Computed values

formula; system; method; remark; result
a-SiO2 (1.4 free OH nm⁻²); etch step (*O)3Si(OH) + HCl(g) → (*O)2SiCl(OH) + *OH (HCl breaking the Si-O back bond), four-coordinate Si site, Si-O = 1.62/1.63/1.65/1.66 Å in the initial state, 1.66 Å bond dissociates, 1.45 nm² periodic cell; r²SCAN+rVV10; "one patch of a glass that a learned potential made; one site of one small amorphous model; the surface is metastable, as it has a lower form"; "vacuum-referenced highest occupied eigenvalue of the slab prior to the step -8.00 eV; slab LUMO energy vs. vacuum before the reaction step -2.21 eV; transition-state shift in the cell's outward dipole moment, referenced to the surface before the step -0.21 e Å"
otherwise passivated Si(110):H surface; "reaction SnH3* + H* → SnH2* + H2(g) (elimination from an adsorbed fragment; the group's H leaves with the other site's H) at two bonded surface atoms (Ge-SnH3 and Ge-H), lateral cell size 1.25 nm²"; r²SCAN+rVV10; "its k-points omit Γ, so the gap may be too wide; the path's product lies well above the lowest"; "E_HOMO − E_vac of the slab after the reaction step with any gaseous product removed -4.86 eV; E_LUMO of the reacted slab vs. vacuum (any gas-phase product removed) -3.71 eV"